Calculated properties

With r2SCAN, we obtain for a Li_Cu center (site 1 of 3) in γ-MoCuO₄ (P1̄, triclinic) (1 in 6) a total spin magnetic moment of the cell of 4 μB and a largest local magnetic moment (spin contribution) of 0.696 μB.
With r2SCAN, we obtain for an As_S center in GdSF (P4/nmm, tetragonal) (1 in 8) a total spin magnetic moment of the cell of 57 μB and a largest local magnetic moment (spin contribution) of 6.995 μB.
With MS1, we obtain for a Sn_Ga center in TaGa₂SbO₈ (Cmmm, orthorhombic) (1 in 8) (remark: doubtful: the moment doesn't fit the electron count, so bands are partly filled on this k-mesh) a total spin magnetic moment of the cell of 0.555 μB and a largest local magnetic moment (spin contribution) of 0.096 μB.
With AM05, we obtain for a Ta_Zr center in zircon-type ZrSiO₄ (1 in 8) a total spin magnetic moment of the cell of 0.999 μB and a largest local magnetic moment (spin contribution) of 0.693 μB.